Computed values

crystal, symmetry, system, functional, remark, result
a shorted capacitor of polar (Pca21) Hf0.5Zr0.5O2 (001) between N-ended HfN(111) electrodes, -, "8 cation planes thick, ordered alloy, rock-salt HfN strained to fit the film, abrupt single-domain model, polarization counted from cubic fluorite", r2SCAN+rVV10, not checked against measurements; the electrode is strained by up to 5.3%; an electrode reconstructed, "P_z(mid-film structure) − P_z(cubic fluorite) at zero field 48.7 μC/cm2; mid-film strain along the film normal, referenced to bulk with identical in-plane lattice constants 0.2 %"
elementary step CH3OH* → CH3* + OH* over Mo(321) in the presence of 2.7 preadsorbed CH2CHCH2 species per nm², -, supercell area of 1.11 nm², r2SCAN+rVV10//rev-vdW-DF2, the same calculation in rev-vdW-DF2 missed its lab check on clean surfaces' barriers; a structure isn't fully relaxed; any barrier to entering the layer is left out, transition-state energy referenced to the vapour-phase reactant -0.15 eV
3C-silicon carbide, -, "complex formed by substitutional P on the Si site and the Si vacancy (P_{Si}–V_{Si}), 3C polytype, charge 0, spin 3/2, about Cs symmetry, nucleus: Si with 4 C at 1.84 to 1.90 Å, 3.72 Å from the atom with the most spin, mean of 2 alike", r2SCAN on HSE06 geometries, -, N↑ − N↓ in the atom's Voronoi cell 0.005 electrons
bare hexagonal La2O3(0001), -, "surface O atom (bonded to 4 La; 1.3 Å below the adsorbate-free surface's top heavy atom; one of 2 alike) beside reacted Si2Cl6 (split into Cl4Si2 (on La and O) and 2 × Cl (on La)), coverage 0.83 per nm²", r2SCAN ΔSCF on r2SCAN+rVV10 geometries, "its lab check passed, but had no case like this; the substrate's O line converged slowly; other products may be lower; a little less sure, as it converged slowly", XPS chemical shift of O 1s from the substrate component -0.23 eV; ΔBE_final(O 1s) vs. substrate peak 0.13 eV
OH adsorbed on Rh(111) precovered with 1.3 (Cp) per nm², -, 1.57 nm² cell, rev-vdW-DF2, this method missed its lab check on clean surfaces; the clean surface's cell may differ in width, change in adsorption energy relative to the clean surface (positive = weaker binding) -0.01 eV
"(Na, Nb) co-substituted perovskite BaTiO3 (2 Na on Ba sites and 2 Nb on Ti sites per 8 formula units)", -, "one quasirandom supercell, relaxed to zero stress, Cm, pseudocubic axes chosen so that a ≤ b ≤ c", LDA, the same calculation in PBEsol on the r2SCAN+rVV10 structure missed its lab check, electronic dielectric constant along a 6.17; clamped-ion permittivity along the b axis 6.17; electronic (ion-clamped) permittivity along c 5.78
"free-standing ZrO2 slab (parent phase: tetragonal P42/nmc, orientation: (101), cation layers: 6)", -, "1 Ta replacing Zr plus 1 N replacing O per 45 Å² cell, dopants in the surface cation layer, no adsorbates, indices w.r.t. the 3.6 × 3.6 × 5.2 Å cell", r2SCAN+rVV10, not checked against measurements; the k-mesh can miss a band edge, ionization energy of the surface near the dopants 6.82 eV; ionization energy at the surface far from the dopants 6.92 eV; χ (dopant-side surface) 2.82 eV; E_EA at the face opposite the dopant side 2.91 eV; computed band gap (counting any surface states) 4.00 eV
"Ga interstitial in hydrogenated amorphous silicon carbonitride (a-SiCN:H, 21 at.% H)", -, E_F halfway between the valence and conduction band edges, r2SCAN, not checked against measurements; the glass is a bond-switching model; the guest binds to a flaw of the glass in some cells, energetically favoured charge state 1 e
orthorhombic Hf0.5Zr0.5O2(100) film on an amorphous SiO2 substrate, -, Zr atom (bonded to 1 N at 1.95 Å and 6 O at 2.12 to 2.37 Å; bonded to the added N; 1.5 Å into the orthorhombic Hf0.5Zr0.5O2 from the interface) at an O vacancy with added N (charge -1; 0.8 Å into the orthorhombic Hf0.5Zr0.5O2 from the interface) in a stack, PBEsol ΔSCF on HSE06 geometries, atoms' shifts narrowly missed their lab check; one small model of the interface; the alloy is an ordered stand-in, "Zr 3d core-level binding energy shift, referenced to the mean line inside orthorhombic Hf0.5Zr0.5O2 without the defect -1.23 eV; initial-state part of the Zr 3d shift relative to the mean line inside the orthorhombic Hf0.5Zr0.5O2 without the defect -1.14 eV; final-state (screening) component of the Zr 3d binding-energy shift with respect to the mean peak position inside the orthorhombic Hf0.5Zr0.5O2 without the defect -0.09 eV"
Ag(111) (clean surface), -, "ordered monolayer of the thiol C11H22S (R-SH → RS* + ½ H2, R = undec-10-enyl), molecular coverage 5.56 nm⁻², 2 per periodic cell", BEEF-vdW on rev-vdW-DF2 geometries, not checked against measurements, bare-substrate work function 4.65 eV
"hydroxylated α-cristobalite SiO2(101) (single silanols, 4.9 OH/nm²)", -, "O atom (in C9H21O3Ti; bonded to C and Ti; one of 3 alike) of the adsorbed product of the step O-SiMe3* + Ti(OiPr)4 → O-Ti(OiPr)3* + SiMe3(OiPr) (earlier: SiMe3(NMe2) binds at O-H and loses NMe2 as HNMe2), surface coverage 0.61 nm⁻²", r2SCAN on r2SCAN+rVV10 geometries, the product may have lower forms, ground-state Bader charge of O -1.12 e; q_Bader(O) with the core hole (hole charge included) -0.68 e; core-hole-induced increase in the adsorbate's Bader electron count (overestimates CT) 0.15; initial-state O 1s CLS range over like atoms (max − min) 0.13 eV
gaseous CuH(CH3O)(hfac), -, hfac: hexafluoroacetylacetonate, ωB97X-D3(BJ), "a species has a lower, rearranged form", dipole moment μ 1.86 D
cubic InP (indium phosphide), F-43m, "In-site Mn at the 90° P-core Shockley partial, Burgers vector 1/6⟨112⟩, line along ⟨110⟩, glide plane (111), core structure: glide set, with the double-period reconstruction, one defect per 16.7 Å of line", r2SCAN, "this method missed its lab check in Si; includes the potential of a charged line, which depends on the cell", binding energy to the dislocation (positive = attractive) at a Fermi level 0.49 eV above the VBM 0.52 eV; binding energy to the dislocation (positive = attractive) at a Fermi level 1.03 eV above the VBM 0.52 eV
O interstitial near the SiO2–Si(110) interface, -, "site 5.7 Å deep on the a-SiO2 side of interface 2, coordination 1 H + 1 O for q = 0, 1 H + 1 Si for q = -2", r2SCAN, one site in one model; a metastable level in HSE06; the defect moves or rebonds away from this site; the same calculation in HSE06 missed its lab check, 0/-1 CTL with respect to the VBM of Si 0.65 eV
a-In–Ga–Zn–O with cation ratio In:Ga:Zn = 2:1:1, -, "In atom (bonded to 6 O; 3.95 Å from the defect) at an O vacancy with one H 2.1 Å away (charge -1; as H on metal; the missing O was bonded to 2 In and 1 Ga; the metals nearest to the vacant site are Ga at 1.5 Å, In at 1.7 Å, In at 2.3 Å, Ga at 3.8 Å and In at 3.9 Å)", r2SCAN, "such values missed their lab check, which had only other elements; a learned potential made the glass; metals trap two of the electrons, and in HSE06 such forms are almost never as stable as charge +1", C_Q(¹¹⁵In) 108 MHz; electric field gradient asymmetry parameter 0.31
3C-gallium phosphide, -, "antisite P on the Ga sublattice (P_{Ga}), charge -1, spin 1/2, about C3v symmetry, nucleus: Ga with 4 P at 2.35 to 2.37 Å, 3.99 Å from the atom with the most spin, mean of 6 alike", HSE06, the isotropic part lacks core polarization, Fermi contact term for ⁶⁹Ga -14.1 MHz; axial hyperfine coupling constant b of ⁶⁹Ga (with A∥ = a + 2b) 1.13 MHz
the gas-phase ligand exchange TiHI3 + SiH4 → TiH2I2 + SiH3I, -, -, transition-state theory with Eckart tunneling on CCSD(T)//ωB97X-D3(BJ), "not checked against measurements; its basis overbinds saddles with such heavy atoms, so the barrier is probably too low", log₁₀ of the second-order rate constant (cm³ molecule⁻¹ s⁻¹) in the infinite-pressure limit at 100 °C -26.3; log₁₀ of the second-order rate constant (cm³ molecule⁻¹ s⁻¹) in the infinite-pressure limit at 200 °C -22.6; log₁₀ of the second-order rate constant (cm³ molecule⁻¹ s⁻¹) in the infinite-pressure limit at 300 °C -20.9; log₁₀ of the second-order rate constant (cm³ molecule⁻¹ s⁻¹) in the infinite-pressure limit at 400 °C -19.8
HfF4 + SiCl4 → HfClF3 + SiCl3F (gas-phase ligand exchange), -, -, PW6B95-D3(BJ)//ωB97X-D3(BJ), "not checked against measurements; part of the path wasn't followed, so the barrier may be higher", enthalpy of the singlet transition state relative to the separated reactants at 298 K 35.4 kJ/mol
Ni_ad on free-standing ML 2H-WSe2 at 4% tensile biaxial strain, -, -, r2SCAN+rVV10, the same atoms are lower as another defect; not checked against measurements, "formation energy for charge state q = 0, with μ_Ni from face-centered cubic Ni 2.05 eV"
zinc-blende gallium arsenide, -, "complex formed by substitutional Si on the Ga site and the As vacancy (Si_{Ga}–V_{As}), charge 0, Cs symmetry, local vibrational mode: the 2nd highest of 3", RPBE at r2SCAN's lattice, -, "ω_harm (64-site cell, 1 k-point) 323 cm⁻¹"
reaction SiH3Cl* → SiH2Cl* + H* on Si-terminated NbSi2(10-12) precovered with 3.9 N(CH3)2 per nm², -, supercell area of 1.53 nm², r2SCAN+rVV10//rev-vdW-DF2, "the same calculation in rev-vdW-DF2 missed its lab check on clean surfaces' barriers; the layer rearranges into a higher form than its reference, and a lower one may exist", "E_a,rev (from separately adsorbed products) 1.15 eV"
Ti-O bond breaking by H2O in the water-solvated Ti(OH)3-OTi(OH)3 cluster model of TiO2, -, "+3 explicit H2O, pure H2O, hydrolysis", ωB97M-V/SMD//B3LYP-D4, "this method missed its lab check; the change with temperature is unreliable; the metal has fewer neighbors than in many solids, so may react far more easily than its film; the metal may hold too few waters; ωB97M-V's barriers on metals are below measured ones; forms with a further bridge, which can be much lower, were left out", activation free energy at 80 °C (largest rise from the reactants or any earlier minimum) 49.9 kJ/mol; log10(k_Eyring/s⁻¹) per bond at 80 °C in pure water 5.5; log10(k_Eyring/s⁻¹) per bond at 160 °C in pure water 4.8
ordered Hf0.5Zr0.5O2, Pc, "complex formed by substitutional Sr on the Hf site and substitutional Ti on the Hf site (Sr_{Hf}–Ti_{Hf}), polar orthorhombic phase, Hf and Zr in alternate (001) planes, charge -2, atom: Sr with 8 O at 2.26 to 3.05 Å, part of the defect", PBEsol ΔSCF on r2SCAN geometries, "such values missed their lab check, which had only other elements", ΔE_B(Sr 3d) relative to Sr_Hf (q = -2) 0.16 eV
ζ-niobium pentoxide, -, Cr at an interstitial site (Cr_{i}), r2SCAN with HSE06 band edges, a lower state may be missing; a further charge may be stable, highest thermodynamically stable charge state 6 e; minimum stable charge q_min 0.00 e